First-principles data

BaAl2ZrO6 in C2/c was studied in r2SCAN, where its mean atomic volume equals 13.5 A^3/atom. Within r2SCAN, KBa2ReO6 in P21/c is found to have a bulk modulus B_0 of 75 GPa.